Computed values

When HfNb2Fe [Cmcm] is calculated with r2SCAN, the volume is 17.3 A^3/atom.
We ran r2SCAN on BaNi2Cu [R-3m] and found that its volume is 19.8 A^3/atom.